{"formula": "orthorhombic Cr3CN", "sg": "Cmcm, No. 63", "xc": "SevenNet-0 (machine-learned potential)", "arithmetic mean of the Voigt and Reuss shear moduli [GPa]": 77.88, "Young's modulus E in the Hill approximation [GPa]": 215.2, "ν_VRH": 0.381, "longitudinal acoustic velocity (polycrystalline average) [km s⁻¹]": 7.732, "S-wave velocity of the polycrystalline material [km s⁻¹]": 3.385, "Debye temperature from elastic constants [K]": 549.2}
{"formula": "cubic VCo3", "sg": "Pm-3m, No. 221", "case": "Hf on the vanadium site, 25% Hf doping", "xc": "r²SCAN+SOC", "DOS near EF (about ±0.4 eV) [states/eV per atom]": 0.920}
{"formula": "tetragonal Mg3VRh4", "sg": "P4/mmm, No. 123", "case": "neutral Mg monovacancy (8-fold site), 32-atom supercell, referenced to the pure elements", "xc": "r2SCAN meta-GGA", "energy of formation [eV]": 3.40}
{"formula": "tetragonal RhPt2Cu4Ni", "sg": "I4/mmm, No. 139", "xc": "HSE06 hybrid DFT", "DOS near EF (about ±0.4 eV) [states/eV per atom]": 0.645}
{"formula": "CaRh2GaSi", "sg": "I4mm", "case": "(100) surface, 4.1 Å film", "xc": "HSE06 hybrid DFT", "remark": "doubtful: it includes the strain energy of another functional's geometry", "E_surf [J/m²]": 1.64}
{"formula": "orthorhombic Ti2TaWCo8Ni4", "sg": "Fmm2, No. 42", "xc": "r2SCAN meta-GGA", "remark": "doubtful", "mean atomic volume [Å³/atom]": 11.5}
{"formula": "Ta4WC5", "sg": "C2/m", "xc": "DFT (PBEsol)", "lowest optical phonon frequency at Γ (imaginary shown as negative) [cm⁻¹]": 65.51}
{"formula": "hexagonal Na2AgAuTe2", "sg": "P-6m2, No. 187", "xc": "r2SCAN meta-GGA", "calculated Eg [eV]": 0.00}